Simulation summary

* orthorhombic iron tetraboride: MACE-MPA-0 (machine-learned potential) formation energy per atom -0.20 eV atom⁻¹